Calculations on γ-InSe in R3m with evGW0@r2SCAN yield a theoretical bandgap of 1.45 eV. As measured, it has a band gap of 1.32 eV (rhombohedral, indirect).
Calculations on the (111) surface of Rb2RuI6 in Fm-3m (6.4 Å film) with WC yield a magnetic moment per atom of 0.22 μ_B/atom.
Calculations on HfSnPtSe$_{6}$ in Cm with rVV10 yield a bulk modulus of 36 GPa.
With r2SCAN meta-GGA, we obtain for a niobium dopant on a lead site (6-fold site) in lead(II,IV) oxide in P4$_{2}$/mbc (1 out of 12) a unit cell dimension a of 8.883 Å, a cell parameter along the c axis of 6.648 Å, a mean dopant–neighbour distance over the 6 closest atoms of 2.009 Å and a volume change per atom of -0.188 %.
Calculations on a mercury dopant on a gold site in TiAu$_{2}$Cu in P4/mmm (1 out of 16) with HSE06 hybrid DFT yield a near-Fermi-level density of states (DOS, window half-width ≈ 0.4 eV) of 0.384 states/eV per atom, a spin polarisation of the electronic states near the Fermi level of 18.43 %, a net magnetic moment of the simulation cell (spin only) of 7.907 μ_B and a largest local spin magnetic moment μ$_{spin}$ of 0.836 μ_B.
With r2SCAN+D3(BJ)-ATM, we obtain for Ba$_{5}$Bi$_{2}$O$_{2}$ in C2/m (remark: doubtful) a harmonic mean of the directional hole effective masses of 1.198 m₀.
With OFR2, we obtain for Mn$_{2}$Co$_{3}$NiAu$_{2}$N in Fmm2 a near-Fermi-level density of states (DOS, window half-width ≈ 0.4 eV) of 0.647 states/eV per atom, a spin polarisation of the electronic states near the Fermi level of -18.00 % and a largest local spin magnetic moment μ$_{spin}$ of 3.207 μ_B.
Calculations on a neutral In interstitial in Y4InSnC2 in P-6m2 (32-atom cell) with HSE06 hybrid DFT yield a near-Fermi-level density of states (DOS, window half-width ≈ 0.4 eV) of 0.308 states/eV per atom.
With HSE06 hybrid DFT, we obtain for Ga$_{4}$BP$_{5}$ in R3m a theoretical maximum gap around the Fermi energy of 1.508 eV and a theoretical gap between the highest occupied and lowest unoccupied levels of 1.508 eV.
With r2SCAN meta-GGA, we obtain for a bismuth dopant on a selenium site in MgHg$_{3}$Se$_{4}$ in P$\bar{4}$3m (1 out of 16) an energy of substitution of 2.16 eV.
With r2SCAN+D3(BJ)-ATM, we obtain for a neutral vacant oxygen site in KAgO$_{2}$ in Pmmm (pure-element reservoirs, 32-atom supercell) a formation energy E$_{f}$ of 1.66 eV.
With DFT (PBEsol), we obtain for the (100) surface of LaGaAl3 in I4mm (4.3 Å film) a theoretical bandgap of 0.00 eV.
Calculations on the (110) surface of K3BP2 in C2/c (6.2 Å film) with HSE06 hybrid DFT yield a theoretical smallest direct gap of 1.992 eV.
With HSE06 hybrid DFT, we obtain for the (100) surface of FePt4 in I4/m (12.2 Å film) an E$_{vac}$ − E$_{F}$ of 5.08 eV.
Calculations on Cs$_{2}$Te$_{3}$ (110) in Cmc2$_{1}$ (20.6 Å slab) with DFT (PBEsol) yield a γ$_{surf}$ of 0.17 J m⁻².
With DFT (PBEsol), we obtain for a neutral vacant molybdenum site in Ni$_{2}$Mo$_{3}$O$_{8}$ in P6$_{3}$mc (calculated in a cell of 26 atoms) (remark: doubtful: the moment doesn't fit the electron count, so bands are partly filled on this k-mesh) a net magnetic moment of the simulation cell (spin only) of 6.15 μ_B and a largest local spin magnetic moment μ$_{spin}$ of 1.368 μ_B.
With r2SCAN meta-GGA, we obtain for BaSrHfS$_{4}$ in Cmmm a volume per atom of 26.7 A^3/atom.
Calculations on InGaAs$_{2}$ in P4/mmm with MACE-MPA-0 (machine-learned potential) yield a volume per atom of 21.4 A^3/atom.
Calculations on Hf3In4 in P4/mbm with r2SCAN+D3(BJ)-ATM+SOC yield a near-Fermi-level density of states (DOS, window half-width ≈ 0.4 eV) of 0.618 states/eV per atom.
Calculations on MgPb2S3 in Immm with MACE-MPA-0 (machine-learned potential) (remark: without LO-TO splitting) yield a maximum zone-center phonon frequency (no LO-TO splitting) of 229 cm^-1.
Calculations on Rb$_{2}$PdH$_{4}$ (100) in P4$_{2}$/mnm (11.6 Å slab) with r2SCAN meta-GGA yield an ionisation energy of 4.51 eV.
With SevenNet-0 (machine-learned potential), we obtain for the (100) surface of Mg8Bi in I4/mmm (9.7 Å film) a γ$_{surf}$ of 0.52 J m⁻².
Calculations on W substituting for Ti (4-fold site) in Ti3Si2 in P4/mbm (1 in 18) with HISS yield a near-Fermi-level density of states (DOS, window half-width ≈ 0.4 eV) of 0.469 states/eV per atom.
With DFT (PBEsol), we obtain for N substituting for S in BaIn2S2Se2 in Cccm (1 in 8) a net magnetic moment of the simulation cell (spin only) of 1 μ_B and a largest local spin magnetic moment μ$_{spin}$ of 0.621 μ_B.